DFT results

HfSe2 (R-3m, No. 166), +3% biaxial strain in the (0001) plane
functional: rev-vdW-DF2
energy relative to the unstrained cell: 17.77 meV/atom
mean in-plane stress, positive in tension: 3.535 GPa

CaAlAsO (P63mc)
functional: SevenNet-0 (machine-learned potential)
bulk modulus: 55 GPa

FePdNi (I4mm)
functional: PBEsol+DMFT
largest lasting moment of a d shell in the paramagnet: 2.571 μB
largest instantaneous moment of a d shell: 2.788 μB

SnSi3Ge4 (P3m1, No. 156), at 1 GPa
functional: optB88-vdW
volume: 23.7 Å³ per atom

Zn3Ga3Te2SeI3 (P31m, No. 157)
functional: HSE06+D3
density: 5.032 g/cm³
mean distance to the nearest neighbour: 2.544 Å
lattice constant a: 6.971 Å
lattice constant c: 8.784 Å
mean distance from the Zn site to its first shell of neighbours: 2.399 Å

BiSO (I4/mmm, No. 139)
functional: r²SCAN
density: 7.528 g/cm³
mean distance to the nearest neighbour: 2.249 Å
lattice constant a: 3.929 Å
lattice constant c: 14.69 Å
mean distance from the S site to its first shell of neighbours: 2.068 Å

InGa5NPAs4 (Pmm2, No. 25)
functional: MACE-MPA-0 (machine-learned potential)
bulk modulus: 72 GPa

Cs2MgI2Cl2 (I4/mmm)
functional: r²SCAN
energy of formation: -2.00 eV per atom